| crystal | symmetry | system | theory | remark | result |
|---|---|---|---|---|---|
| a-InGaZnO₄ with 6.9 surface OH sites per nm² | - | band of the Mo-O stretch of O bonded to Ga and Mo (mixed with the Ga-O stretch of O bonded to Ga and Mo; bend of OH bonded to two Zn; one mode per cell) at the reacting site before the step O-H* + O-MoO2Cl* → (O)2MoO2* + HCl (earlier: MoO2Cl2 binds at O-H and loses Cl as HCl), 1.2 nm² supercell | GGA-PBEsol | not checked against measurements; one small patch, and a learned potential made the glass | I_IR per cell (E ⊥ surface) 6.6 km/mol |
| a-Al₂O₃ on a-InGaZnO₄ | - | In atom (bonded to 4 O at 2.11 to 2.21 Å; 2.6 Å from the defect's centre; 0.4 Å into the amorphous Al2O3 from the interface) at an O vacancy with added 2 F (charge 0; 2.3 Å into the amorphous Al2O3 from the interface) in a stack | r2SCAN ΔSCF on HSE06 geometries | atoms' shifts narrowly missed their lab check; one small model of the interface; the band offset between the layers probably has the wrong sign | In 3d BE shift (reference: mean peak position inside the amorphous InGaZnO₄, defect absent) 0.67 eV |
| ordered Mg₀.₇₅Cd₀.₂₅Te | No. 215 | Auᵢ, ordered alloy | HSE | a lower state may be missing; spin-orbit coupling matters here, and is left out; less sure for a partly filled d or f shell; the host's gap may be too narrow; this method missed its lab check | (−/+) level relative to the valence band maximum 2.09 eV; (−/+) level's depth below the conduction band minimum 0.66 eV |
| Co diffusion along the coincidence interface of Cu(001) with TiN(001) | - | 13:9 surface unit cells, twist angle 33.7°, in-plane strain in TiN of 1.5% and 1.5% | RPBE | the same calculation in r2SCAN missed its lab check; an idealized interface | energy of Co in the substitutional position above its ground-state configuration there 0.00 eV; energy of the Co–vacancy complex on Cu sites above the most stable Co configuration there 0.37 eV |
| diamond-cubic Ge | Fd-3m | Co on Ge's site, at the measured lattice, charge -1, spin 1, about C3v symmetry, nucleus: Ge with 1 Co at 2.39 Å and 3 Ge at 2.44 to 2.46 Å, 2.39 Å from the atom with the most spin | HSE | sensitive to the k-mesh | ∫(ρ↑ − ρ↓) dV over the atom's Voronoi cell -0.136 electrons; site-projected net spin of s character (PAW sphere) -0.009 electrons; site-projected net spin of p character (PAW sphere) -0.101 electrons; d-orbital spin population in the atom's PAW sphere 0.003 electrons |
| reaction Mo(N(CH3)2)* → Mo* + N(CH3)2* on Mo/Si-terminated tetragonal MoSi2(110) | - | - | r2SCAN+rVV10//rev-vdW-DF2 | this method puts whole depositions too far uphill | Δ_rE for separately adsorbed species 0.76 eV |
| C | No. 227 | Au(C), charge +2, spin 1/2, about C3v symmetry, nucleus: C with 4 C at 1.52 to 1.54 Å, 3.64 Å from the atom with the most spin, mean of 3 alike | PBEsol on HSE06 geometries | - | isotropic ¹³C hyperfine coupling constant 6.94 MHz; b(¹³C) (where A∥ = a + 2b) 1.55 MHz; ∫(ρ↑ − ρ↓) dV over the atom's Voronoi cell 0.010 electrons |
| interfacial Ge dangling bond (Si₂Ge back-bonds) at SiO₂ on unstrained Si₀.₂₅Ge₀.₇₅(001) | - | 1.4 Å into the Si0.25Ge0.75 from interface 1, total charge 0, reaction: Ge• + NH3 → Ge-NH2 + H | r2SCAN+rVV10 | one path at one site in one model; the released atom ends up bonded, not free; an end point may not be fully relaxed; the path dips below its start; not checked against measurements | formation energy of the initial state from the neutral dangling bond and gas-phase NH₃ -0.11 eV |
| gaseous SiMeCl3 | - | name: trichloro(methyl)silane | binary-encounter-Bethe (BEB) theory on G0W0 levels//ωB97X-D3(BJ) | this method missed its lab check | maximum total electron ionization cross section σ_max 15.8 Å² |
| bare Mo(110) surface | - | surface Mo atom (bonded to H and 10 Mo; 0.1 Å above the adsorbate-free surface's top heavy atom) beside intact adsorbed (3-aminopropyl)triethoxysilane, surface concentration Γ = 0.65 nm⁻² | r2SCAN+rVV10 | - | d_Mo-H 2.10 Å; smallest bonded Mo–Mo distance 2.67 Å; maximum bond distance r_max(Mo–Mo) 3.16 Å |
| β-Ga₂O₃ | - | Zr(Ga)-V(O), Ga site with 6 O neighbours at a mean 2.00 Å and O site with 3 Ga neighbours at a mean 1.87 Å, magnetic moment 1 μ_B at q = +2 and 0 μ_B at q = +1, metastable configuration at q = +2 | DD-r2SCAN | one charge is never the lowest (negative U); the pair isn't bound at some charges | configuration-coordinate difference ΔQ between the q = +2 and q = +1 equilibrium geometries 3.87 amu^½ Å; largest atomic displacement between the +2 and +1 charge states 0.29 Å |
| ordered In₀.₂₅Al₀.₇₅P | No. 215 | Au(In), chemically ordered alloy, growth conditions giving the lowest formation energy, Δμ(Au) = -0.06 eV, Δμ(In) = -0.5 eV with respect to elemental Au and In | r2SCAN with HSE06 band edges | not converged with the cell's size; not checked against measurements | formation energy E_f of the defect with charge +2 for a Fermi level at the top of the valence band 1.88 eV |
| monoclinic HfO₂ | No. 14 | C(O)-Liᵢ, -1 charge state, on the oxygen site with 4 hafnium neighbors between 2.14 and 2.25 Å | r²SCAN | - | Bader effective charge of an individual Hf atom at a distance of 2.0 Å from the defect center 2.46 e; Bader effective charge of an individual O atom at a distance of 2.2 Å from the defect center -1.34 e; Bader effective charge of an individual O atom at a distance of 2.3 Å from the defect center -1.33 e; Bader effective charge of an individual Hf atom at a distance of 2.3 Å from the defect center 2.52 e; Bader effective charge of an individual Hf atom at a distance of 2.6 Å from the defect center 2.52 e; O Bader charge averaged over 3 atoms located 2.6 Å from the center of the defect -1.34 e |
| (2×1) dimer reconstruction of silicon (100) bearing one chemisorbed hydrogen atom on each dimer atom | - | reaction Si-H* + B(OiPr)3 → Si-B(OiPr)2* + iPrOH (ligand exchange on a hydrogen-ended surface), 1.18 nm² surface cell | r2SCAN+rVV10 | its k-points omit Γ, so the gap may be too wide | slab ε_LUMO referenced to the vacuum level (after the step, any evolved gas removed) -3.00 eV |
| N(CH₃)₂ elimination from surface-bound Al(N(CH₃)₂)3I, giving adsorbed Al(N(CH₃)₂)2I and adsorbed N(CH₃)₂, on Al-terminated D023 ZrAl₃(110) | - | - | harmonic transition-state theory on optB88-vdW//rev-vdW-DF2 | the same calculation in rev-vdW-DF2 missed its lab check on barriers | decadic logarithm of the forward rate coefficient in s⁻¹ at 200 °C 7.7; decadic logarithm of the forward rate coefficient in s⁻¹ at 300 °C 8.4; decadic logarithm of the forward rate coefficient in s⁻¹ at 400 °C 8.9; log10 of the reverse rate constant in s⁻¹ at 300 °C, per site at unit coverages -1.3 |
| reaction Ni(CH2CHCH2)(Cp)* → Ni(CH2CHCH2)* + (Cp)* on Al/Ni-terminated NiAl(110) precovered with 2.1 CH3CH(CH2)CH3 per nm² | - | 0.94 nm² surface supercell | harmonic transition-state theory on r2SCAN+rVV10//rev-vdW-DF2 | the same calculation in rev-vdW-DF2 missed its lab check on clean surfaces' barriers; DFT didn't follow the whole path; may be too fast, as any rise to the separated fragments isn't counted | decadic logarithm of the forward rate coefficient in s⁻¹ at 200 °C 3.0; decadic logarithm of the forward rate coefficient in s⁻¹ at 300 °C 4.6; decadic logarithm of the forward rate coefficient in s⁻¹ at 400 °C 5.8; log10(reaction probability per collision from the gas) at 300 °C, site blocking by the layer ignored -5.5 |
| non-crystalline In-Ga oxide of metal composition In:Ga = 1:2 | - | O atom (bonded to 2 In and 2 Ga at 1.89 to 2.32 Å), non-defective cell, melt-quench realization 6 | HSE06 on r2SCAN geometries | such values missed their lab check; a learned potential made the glass | C_Q(¹⁷O) -2.97 MHz |
| step RhCl(PF₃)₂* + Al* → Rh(PF₃)₂* + AlCl* on Rh(211) with a preadsorbed Al coverage of 5.6 nm⁻² | - | 1.78 nm² surface supercell | harmonic transition-state theory on RPBE//rev-vdW-DF2 | an adsorbed state may be short-lived; it may split as it lands; may be too fast, as any rise to the separated fragments isn't counted | 200 °C forward rate constant per site at unit coverages, log10(k/s⁻¹) 12.3; 300 °C forward rate constant per site at unit coverages, log10(k/s⁻¹) 12.3; 400 °C forward rate constant per site at unit coverages, log10(k/s⁻¹) 12.4 |
| HfO₂/SiO₂ gate stack on Si(110) | - | Hf atom (bonded to 5 O at 1.98 to 2.15 Å; 2.0 Å from the defect's centre; 0.2 Å into the amorphous SiO2 from the SiO2/HfO2 interface nearest the channel's upper face) at an O vacancy (charge 0; 1.5 Å into the amorphous HfO2 from the SiO2/HfO2 interface nearest the channel's upper face) in a stack | r2SCAN ΔSCF on HSE06 geometries | atoms' shifts narrowly missed their lab check; one small model of the interface; without the defect, a final state kept from drawing electrons into an empty level; a final state kept from drawing electrons into an empty level; the frozen core made Hf's shifts 21% too large in test molecules | ΔBE (Hf 4f, same atom, with defect minus without) -0.62 eV |
| BN | No. 216 | Cr(B), charge 0, spin 3/2, about C2v symmetry, nucleus: Cr with 4 N at 1.81 to 1.82 Å, part of the defect and with the most spin | PBEsol on HSE06 geometries | transition-metal guests' couplings missed their lab check; the orbital term is left out, and may be large | ⁵³Cr isotropic hyperfine parameter a 15.1 MHz; b(⁵³Cr) (hyperfine convention A∥ = a_iso + 2b) 4.55 MHz |
| short-circuited Pt(111)/Hf₀.₅Zr₀.₅O₂(111)/Pt(111) capacitor with the film in the ferroelectric Pca2_1 phase | - | 6 cation planes thick, ordered alloy, fcc Pt strained to fit the film, abrupt single-domain model, polarization counted from cubic fluorite, with 1 O added for each outermost cation at its top interface | RPBE on r2SCAN+rVV10 geometries | not checked against measurements; an electrode reconstructed; an energy is sensitive to the k-mesh | excess energy of the P↑ state over the P↓ state -0.26 J/m^2 |
| wurtzite GaN | - | Li(Ga)-P(N), charge -1, spin 1/2, about C3v symmetry, nucleus: Ga with 4 N at 1.89 to 1.97 Å, 3.62 Å from the atom with the most spin, mean of 6 alike | PBEsol on HSE06 geometries | - | nuclear quadrupole coupling constant (NQCC) of gallium-69 -18.9 MHz; ∫(ρ↑ − ρ↓) dV over the atom's Voronoi cell -0.001 electrons |
| cubic In₂O₃ | - | Ge(In)-Mg(In), charge +1, spin 1/2, on the In site with 6 O at a mean 2.18 Å and the In site with 6 O at a mean 2.19 Å, about C1 symmetry, nucleus: Mg with 6 O at 2.09 to 2.28 Å, part of the defect, 2.12 Å from the atom with the most spin | PBEsol on HSE06 geometries | a lower, rearranged state exists; the isotropic part lacks core polarization | A_iso(²⁵Mg) 3.01 MHz; anisotropic ²⁵Mg hyperfine coupling constant b (A∥ = a + 2b) -0.13 MHz |
| galena (PbS) | - | Pᵢ | DD-RSH-CAM | - | nearest-neighbour distance d_NN of P (neighbour: S), charge +3 2.06 Å; nearest-neighbour distance d_NN of P (neighbour: S), charge -1 2.06 Å |
| the gas-phase protolysis In(CH3)(OH)2 + H2O → In(OH)3 + CH4 | - | - | transition-state theory with Eckart tunneling on CCSD(T)//ωB97X-D3(BJ) | the same calculation in ωB97M-V missed its lab check on rates; its basis overbinds saddles with such heavy atoms, so the barrier is probably too low | common logarithm of the high-pressure limiting rate coefficient in cm³ molecule⁻¹ s⁻¹ at 100 °C -24.2; common logarithm of the high-pressure limiting rate coefficient in cm³ molecule⁻¹ s⁻¹ at 200 °C -22.0; common logarithm of the high-pressure limiting rate coefficient in cm³ molecule⁻¹ s⁻¹ at 300 °C -20.5; common logarithm of the high-pressure limiting rate coefficient in cm³ molecule⁻¹ s⁻¹ at 400 °C -19.4 |
| nitrogen on the oxygen site near the interface of a-Al₂O₃ on a-In₃GaZn₂O₈ | - | mixed Ga/Zn coordination (2 Ga, 1 Zn), 2.4 Å inside a-In₃GaZn₂O₈ from interface 1 | HSE | one site in one model; this method missed its lab check | isotropic N-14 hyperfine coupling constant of the atom with the largest spin density, charge state 0 33.0 MHz |
| gas-phase dissociative electron attachment e⁻ + Sc(NMe2)2(OH) → Sc(NMe2)(OH) + NMe2⁻ | - | - | PBE0-D3(BJ)//ωB97X-D3(BJ) | not checked against measurements | thermodynamic threshold energy at 0 K 3.17 eV |
| HBr-induced splitting of GeH₂(OH)-SeGeH₃ (GeSe model cluster) at its Ge–Se bond under aqueous conditions | - | 3 additional explicit water molecules, 1 M preassociated etchant, direct pathway without adduct formation | ωB97M-V/SMD//B3LYP-D4 | this method missed its lab check; the vibrations don't confirm a saddle | gas-phase electronic energy term in the Gibbs free energy barrier ΔG‡ at 25 °C -42.1 kJ/mol; continuum solvation contribution to the Gibbs energy of activation at 25 °C 50.2 kJ/mol; zero-point correction to the Gibbs free energy barrier at 25 °C 6.1 kJ/mol; thermal enthalpy term in the activation free energy at 25 °C 1.8 kJ/mol; entropic contribution (−TΔS‡) to the Gibbs free energy of activation at 25 °C 51.1 kJ/mol |
| the aqueous cleavage of the Si-O bond of Si(OH)3-OB(OH)3⁻ (a cluster model of borosilicate glass) by F⁻ with NH4⁺ | - | 3 further explicit waters, etchant at 1 mol/L, its parts already together, associative path | ωB97M-V/SMD//B3LYP-D4 | this method missed its lab check | electronic energy of the post-reactive complex measured from the reactants at infinite separation -41.8 kJ/mol |
| hydroxylated α-Al₂O₃(0001) termination with 15.3 μ-OH/nm² | - | C atom (bonded to 3 H and N; one of 6 alike) of intact adsorbed Ta(NtBu)(NMe2)3, surface concentration Γ = 0.73 nm⁻² | HSE06 ΔSCF on r2SCAN+rVV10 geometries | its lab check passed, but had no case like this | C 1s binding energy (referenced to the vacuum level of the adsorbate-free surface, calibrated to one measured line) 289.76 eV |
| bare Pt(111) surface | - | C atom (in C12H9Co2O6; bonded to 3 H and C; one of 3 alike) of reacted dicobalt hexacarbonyl tert-butylacetylene (split into C12H9Co2O6 (on Pt) and H (on Pt)), surface concentration Γ = 0.94 nm⁻² | r2SCAN on r2SCAN+rVV10 geometries | other products may be lower; a charge-transfer final state, so the main line may lie higher | Bader atomic charge q(C) in the core-hole final state, hole charge counted -1.10 e; number of electrons gained by the adsorbate on core-hole formation from Bader analysis, which overestimates the charge transfer 0.78 |
| [Sc(C₂H₄NO₂)₂(H₂O)₃]+ in aqueous media | - | capped octahedral, singlet, ligand bound by 2 amine N and 2 carboxyl O; ligand, in any protonation state: glycinate | B3LYP-D4/C-PCM with no outer waters | - | length of the shortest bond between Sc and a carboxyl O of the ligand 2.086 Å; maximum bond length d(Sc–O) to the ligand's carboxyl oxygen 2.095 Å; shortest Sc–N bond length to the ligand's amine N donors 2.314 Å; longest Sc–N(amine) distance of the ligand 2.320 Å; shortest Sc–O_w bond distance 2.232 Å; d_max(Sc–OH2) 2.261 Å |